Computed values

amorphous Al2O3 with 7.2 OH per nm², reaction PhSH → SPh* + H* (by S-H scission; PhSH = benzenethiol), 1.11 nm² cell by r²SCAN+rVV10 (remark: one patch of a glass that a learned potential made; the slab has a lower form) => transition-state Bader charge of the reacting Al atom 2.58 e, transition-state Bader charge of the reacting O atom -1.58 e, transition-state Bader charge of the reacting S atom -0.47 e, transition-state Bader charge of the reacting H atom 0.44 e